Simulation summary

* BaSi4O9 [P-6c2], point defect Ga_Si (6-fold site), substitution level 1/8: r2SCAN lattice constant a 6.603 Å, lattice constant c 9.556 Å, mean distance from the doped site to its 6 nearest neighbours 1.958 Å, change in volume per atom 4.714 %
* CaCu4As2 [R-3m], point defect Zn_Cu (next to 4 As and 6 Cu), substitution level 1/16: r2SCAN lattice constant a 4.115 Å, lattice constant c 22.81 Å, mean distance from the doped site to its 10 nearest neighbours 2.639 Å, change in volume per atom 0.493 %
* Al8PAs3Sb4 [R3m], Te substituting for Sb (site 3 of 4), 25% Te: r2SCAN lattice constant a 4.156 Å, lattice constant c 83.00 Å, mean distance from the doped site to its 4 nearest neighbours 2.714 Å, change in volume per atom 0.307 %
* Mo4SSeTe6 [Cm]: r2SCAN+rVV10 lattice constant a 28.34 Å, lattice constant b 3.463 Å, lattice constant c 5.998 Å